{"formula": "triclinic C₇H₈MnN₄O₃", "sg": "P-1", "xc": "r²SCAN+rVV10", "Mn 3d orbital occupancy per atom": 5.2, "occupied Mn 3d band centre relative to the VBM [eV]": -2.29, "C 2p orbital occupancy per atom": 2.6, "occupied C 2p band centre relative to the VBM [eV]": -5.84, "O 2p orbital occupancy per atom": 4.8, "occupied O 2p band centre relative to the VBM [eV]": -5.45}
{"formula": "triclinic C₂₀H₁₈N₄O₁₅P₂V₄", "sg": "P-1", "xc": "r²SCAN+rVV10", "N 2p orbital occupancy per atom": 3.4, "occupied N 2p band centre relative to the VBM [eV]": -5.19, "H 1s orbital occupancy per atom": 0.6, "occupied H 1s band centre relative to the VBM [eV]": -6.81, "V 3d orbital occupancy per atom": 3.0, "occupied V 3d band centre relative to the VBM [eV]": -4.49}
{"formula": "YMgPdCu", "sg": "F-43m", "xc": "r2SCAN meta-GGA", "Y 4d orbital occupancy per atom": 2.4, "mean energy of the filled yttrium 4d states measured from the Fermi level [eV]": -2.27, "Pd 4d orbital occupancy per atom": 9.4, "mean energy of the filled palladium 4d states measured from the Fermi level [eV]": -3.24, "Cu 3d orbital occupancy per atom": 9.8, "mean energy of the filled copper 3d states measured from the Fermi level [eV]": -3.05}
{"formula": "trigonal YAu₂Zn₂Ga", "sg": "P-3m1", "xc": "r2SCAN meta-GGA", "Ga 4s orbital occupancy per atom": 1.5, "mean energy of the filled gallium 4s states measured from the Fermi level [eV]": -6.40, "Ga 4p orbital occupancy per atom": 2.8, "mean energy of the filled gallium 4p states measured from the Fermi level [eV]": -3.56}